2H-tantalum(IV) sulfide / r2SCAN+D3(BJ)-ATM / DOS within ~0.2 eV of E_F: 0.729 states/eV per atom
ordered Sn0.75Si0.25C (P-43m, cubic), P-42m atomic arrangement / PBEsol (remark: doubtful: it includes the strain energy of another functional's geometry) / relative energy vs. P-43m ordering: 0.002 meV per atom
ZnLiPSe4 (I-4, tetragonal) / PET-MAD-S 1.6 (machine-learned potential) (remark: without LO-TO splitting) / maximum zone-center phonon frequency (no LO-TO splitting): 424 cm^-1
ordered PbSn0.5Ge0.5F4 (P4mm, tetragonal) / PBE0@PBE / calculated smallest direct gap: 5.253 eV
Ga3PAs2 (I-4m2, tetragonal) / LDA / bulk modulus K: 79 GPa
HfOS (hafnium oxysulfide) (P213, cubic) / revPBE / calculated energy gap: 2.9 eV
anatase-type zirconium oxide, ε_biax = -3% in the (110) plane / r2SCAN (remark: without LO-TO splitting) / maximum zone-center phonon frequency (no LO-TO splitting): 628 cm^-1 [expt.: unstrained ZrO2 (monoclinic, P21/c): highest zone-centre phonon = 757 cm⁻¹ (highest Raman-active mode, Raman spectroscopy)]
ZrFe2O4 (Fd-3m, cubic) / PET-OMat-S (machine-learned potential) (remark: without LO-TO splitting) / maximum zone-center phonon frequency (no LO-TO splitting): 711 cm^-1
ordered Mg0.5Zn0.5O (R-3m, rhombohedral), ε_biax = +2% in the (0001) plane / PBE / harmonic average of the effective mass of holes over crystal directions: 1.214 mₑ / strain energy per atom: 7.692 meV per atom / mean biaxial stress (tension positive): 6.279 GPa
BiPb2AsO6 (P4/mmm, tetragonal) / PBE (remark: without LO-TO splitting) / maximum zone-center phonon frequency (no LO-TO splitting): 586 cm^-1
NiAs-type molybdenum mononitride / r2SCAN / DOS within ~0.2 eV of E_F: 0.445 states/eV per atom / average Fermi velocity: 7.277 10⁵ m/s
ordered W0.5Mo0.5S1.5Se0.5 (P3m1, trigonal), (0001)-plane biaxial strain: +2%, cell clamped out of plane / rev-vdW-DF2 / CBM effective mass: 0.43 mₑ
wurtzite magnesium telluride / GW (G0W0 from PBE) / calculated energy gap: 3.5 eV [expt.: band gap = 3.49 eV (β, wurtzite, direct)]
Ru3Si (Fm-3m), on the lattice of Fe3Si / r2SCAN / DOS within ~0.2 eV of E_F: 1.135 states/eV per atom / average Fermi velocity: 2.602 10⁵ m/s
Nb2MoN3 (Immm, orthorhombic) / WC (remark: doubtful: it includes the strain energy of another functional's geometry) / enthalpy of formation: -1.1 eV atom⁻¹
ordered Hg0.125Zn0.875Se0.5S0.5 (Pm, monoclinic) / PBEsol / calculated smallest direct gap: 1.125 eV
VMnO4 (P21/c, monoclinic) / PBE / magnetic moment per atom: 0.7 μ_B/atom
Mg5Hg2SeTe6 (Imm2) / PBE / CBM effective mass: 0.13 mₑ
Si5C3Ge2 (R3m) / PW91 / DOS within ~0.2 eV of E_F: 0.229 states/eV per atom
L12 titanium trialuminide / WC / DOS within ~0.2 eV of E_F: 0.583 states/eV per atom / average Fermi velocity: 5.204 10⁵ m/s
Ti2N2O (Cmc21, orthorhombic), -3% axial strain in the [001] direction / SevenNet-0 (machine-learned potential) / strain energy per atom: 2.464 meV per atom / uniaxial stress (tension positive): -1.472 GPa
ordered Sr0.5Ca0.5HfO3 (P4/mmm, tetragonal) / PBE / volume: 14 Å³ per atom
SnPb4S2Te3 (C2/m, monoclinic) / PBEsol / cell parameter a: 13.83 Å / b lattice parameter: 6.236 Å / unit-cell edge length c: 9.773 Å / theoretical density: 7.752 g/cm³ / ⟨d_NN⟩: 2.984 Å / lattice angle β of the conventional cell: 134.9 deg
MgGeO3 (magnesium metagermanate) (P4mm, tetragonal), under 1.5 GPa / revPBE+D3(BJ) / CBM effective mass: 0.25 mₑ
α-strontium manganite (P63/mmc, hexagonal), ε_biax = -4.5% in the (0001) plane / CHGNet 0.3.0 (machine-learned potential) (remark: not the ground state) / strain energy per atom: 33.43 meV per atom / mean biaxial stress (tension positive): -10.83 GPa
ZrBr3 (zirconium tribromide) (P63/mcm, hexagonal) / optB88-vdW (remark: doubtful) / DOS within ~0.2 eV of E_F: 0.401 states/eV per atom
Al2ScLaO6 (Imm2, orthorhombic), +1% axial strain in the [001] direction / r2SCAN / maximum distance from Al to its first-shell neighbors: 1.962 Å / average transverse strain: -0.256 %
AuLi2Cl3 (P-3m1, trigonal) / PET-MAD-S 1.6 (machine-learned potential) / volume: 18 Å³ per atom
Ba3TaTi2O9 (Cmmm) / PBEsol / maximum distance from Ti to its first-shell neighbors: 2.044 Å
AlCuRh (Fmmm, orthorhombic) / PBE / enthalpy of formation: -0.2 eV atom⁻¹
Al2Zr5C3 (R-3m, rhombohedral), -1.6% axial strain in the [0001] direction / PBEsol / average transverse strain: 0.325 %
3R-molybdenum diselenide, ε_biax = -0.75% in the (0001) plane / PBE+D3(BJ) / out-of-plane strain ε_⊥ for the (0001) orientation: 0.469 %